SiF2I2/CoSi2(110) with mixed Co/Si termination; rev-vdW-DF2; nearest surface Co distance from adsorbate I 2.72 angstrom; adsorbate F–Si bond length 1.59 angstrom; adsorbate Si–I bond length 2.47 angstrom